{"compound": "HgAg2SiS4", "space_group": "I-42m", "system": "substitutional Ga impurity at the Hg site, 1 of 4 replaced", "method": "DFT-PBEsol", "theoretical gap between the highest occupied and lowest unoccupied levels [eV]": 0.000}
{"compound": "Cr2Ti2CN3", "space_group": "R-3m", "method": "DFT-PBEsol", "mean density of states in a window of roughly ±0.2 eV centred on E_F [states/eV per atom]": 0.750, "spin polarization P close to the Fermi level [%]": 41.59, "Hill-averaged shear modulus G_H [GPa]": 164.3, "polycrystalline Young's modulus (Hill) [GPa]": 412.4, "elastic stiffness constant C11 [GPa]": 484.2, "elastic stiffness constant C12 [GPa]": 164.3}
{"compound": "Cs2AgCl", "space_group": "Cmcm", "system": "(001) surface, 4.9 Å film", "method": "HISS", "ionisation energy [eV]": 2.42}
{"compound": "Ru-Ni compound RuNi8", "space_group": "I4/mmm", "system": "(101) facet, 12.7 Å thin film", "method": "HSEsol", "theoretical band gap [eV]": 0.00}
{"compound": "SrCl4", "space_group": "P-1", "system": "I substituting for Cl (site 3 of 4), 1 in 24", "method": "DFT-r2SCAN", "theoretical widest DOS gap near the Fermi level E_F [eV]": 2.538, "theoretical gap between the highest occupied and lowest unoccupied levels [eV]": 2.538}
{"compound": "ZnCaSbH(11-20) surface", "space_group": "R3m", "system": "6.4 Å thin film", "method": "BLYP+D3(BJ)", "specific surface energy [J m⁻²]": 0.93}
{"compound": "D019 SnNi3", "system": "substitutional Fe impurity at the Sn site, 1 of 6 replaced", "method": "DFT-HSE06", "mean density of states in a window of roughly ±0.4 eV centred on E_F [states/eV per atom]": 0.318, "spin polarization P close to the Fermi level [%]": -18.25, "cell spin magnetic moment [μ_B]": 11.7, "largest atomic spin magnetic moment [μ_B]": 3.599}
{"compound": "NbCs2SeCl5", "space_group": "I4mm", "method": "GAM", "electron band mass [m_e]": 2.80}
{"compound": "Bi2SbTe", "space_group": "R-3m", "method": "DFT-PBEsol", "remark": "without LO-TO splitting", "highest-frequency Γ mode without LO–TO splitting [1/cm]": 118}
{"compound": "Hf2Ge", "space_group": "I4/mcm", "system": "Ta substituting for Hf, 1 in 16", "method": "DFT-r2SCAN", "energy of substitution [eV]": 0.49}
{"compound": "Mn-Fe-Al compound MnFeAl", "space_group": "P4/nmm", "method": "PBEsol+DMFT", "maximum long-time d-shell magnetic moment in the paramagnetic phase [μ_B]": 1.017, "max. d-shell μ_inst [μ_B]": 2.034, "quasi-particle mass in units of the bare band mass": 2.110}
{"compound": "SrPdP (strontium palladium phosphide)", "space_group": "P-6m2", "method": "DFT-PBEsol", "lowest Γ-point phonon frequency excluding acoustic modes (imaginary reported as negative) [1/cm]": 115.6}
{"compound": "Au6Ag2Ge", "space_group": "Cmmm", "system": "(010) surface, 21.1 Å film", "method": "PET-OMat-S (machine-learned potential)", "specific surface energy [J m⁻²]": 0.81}
{"compound": "Sc4S (scandium sulfide)", "space_group": "R-3m", "method": "r2SCAN-L", "remark": "doubtful: it includes the strain energy of another functional's geometry", "heat of formation [eV atom⁻¹]": -0.75}
{"compound": "copper tetraborate", "space_group": "Cmcm", "method": "DFT-r2SCAN", "largest atomic spin magnetic moment [μ_B]": 0.734}
{"compound": "γ-pentaniobium trisilicide", "system": "substitutional Mn impurity at the Si site, 1 of 12 replaced", "method": "OFR2", "remark": "doubtful: it includes the strain energy of another functional's geometry", "energy of substitution [eV]": 1.93}
{"compound": "RbAuZnS2 (rubidium gold zinc sulfide)", "space_group": "C2/m", "system": "substitutional Br impurity at the S site, 1 of 12 replaced", "method": "DFT-PBEsol", "cell spin magnetic moment [μ_B]": 1, "largest atomic spin magnetic moment [μ_B]": 0.172}
{"compound": "NbVMo2B4 (niobium vanadium molybdenum boride)", "space_group": "Amm2", "system": "(010) facet, 6.3 Å thin film", "method": "DFT-PBEsol", "mean density of states in a window of roughly ±0.2 eV centred on E_F [states/eV per atom]": 0.698}
{"compound": "K2Au2ZrTe4 (potassium gold zirconium telluride)", "space_group": "C222", "method": "SCAN+rVV10", "heat of formation [eV atom⁻¹]": -0.85}
{"compound": "Pb4SSe3", "space_group": "Pmm2", "system": "neutral S self-interstitial, 32-site supercell, all Δμ = 0 relative to the elemental phases", "method": "MS-PBEl", "remark": "doubtful: it includes the strain energy of another functional's geometry", "formation energy E_f [eV]": 1.63}
{"compound": "Ti-Ni-Al compound TiNiAl2", "space_group": "P3m1", "system": "(11-20) facet, 7.0 Å thin film", "method": "vdW-DF-cx", "WF [eV]": 3.78}
{"compound": "Y-Ru-Sn compound YRuSn2", "space_group": "Cmcm", "system": "(001) facet, 14.7 Å thin film", "method": "PET-OMat-S (machine-learned potential)", "specific surface energy [J m⁻²]": 1.05}
{"compound": "CaGa2SiN4", "space_group": "I-42m", "method": "PET-OMat-S (machine-learned potential)", "elastic stiffness constant C44 [GPa]": 117.5, "ν_H": 0.292, "longitudinal wave speed c_L in a polycrystal [km s⁻¹]": 7.140, "aggregate shear-wave velocity V_S [km s⁻¹]": 3.871, "elastic Debye temperature θ_D [K]": 560.6}
{"compound": "ZrPd7As2", "space_group": "I4/mmm", "method": "DFT-r2SCAN", "length of lattice vector a [angstrom]": 4.074, "lattice constant c [angstrom]": 19.88}
{"compound": "Zr-Cu-In compound ZrCu2In", "system": "slab cut parallel to the (110) plane, about 9 Å thick, with gold in place of the outermost copper", "method": "DFT-r2SCAN", "WF [eV]": 4.81}
{"compound": "Ag3Te (silver telluride)", "space_group": "Pm-3m", "system": "substitutional Au impurity at the Ag site, 1 of 24 replaced", "method": "AM05", "mean density of states in a window of roughly ±0.4 eV centred on E_F [states/eV per atom]": 0.226}
{"compound": "NiSbO2", "space_group": "C2221", "system": "(110) surface, 8.8 Å film", "method": "PET-OMat-S (machine-learned potential)", "specific surface energy [J m⁻²]": 0.22}
{"compound": "ZnInAlTe4 (zinc indium aluminum telluride)", "space_group": "I-4", "system": "substitutional Pb impurity at the In site, 1 of 8 replaced", "method": "DFT-r2SCAN", "energy of substitution [eV]": 1.13}
{"compound": "Pt4S3Se3Te2", "space_group": "P1", "system": "substitutional As impurity at the Te site (site 1 of 2), 1 of 4 replaced", "method": "MS-B86bl", "mean density of states in a window of roughly ±0.4 eV centred on E_F [states/eV per atom]": 0.286}
{"compound": "Ga3N2P", "space_group": "P3m1", "system": "(11-20) surface, 5.1 Å film", "method": "SevenNet-0 (machine-learned potential)", "specific surface energy [J m⁻²]": 0.53}
{"compound": "Co-Pt-Cu compound CoPt4Cu5", "space_group": "P-1", "system": "(001) facet, 11.3 Å thin film", "method": "DFT-r2SCAN", "average nearest-neighbour interatomic distance [angstrom]": 2.515, "geometric slab thickness excluding atomic radii [angstrom]": 9.987, "closest atom–atom distance [angstrom]": 2.467}
{"compound": "Ge2SiC", "space_group": "Pm", "system": "neutral vacancy on the Si sublattice (next to 2 Ge and 2 Si), 24-site supercell, all Δμ = 0 relative to the elemental phases", "method": "DFT-r2SCAN", "formation energy E_f [eV]": 1.44}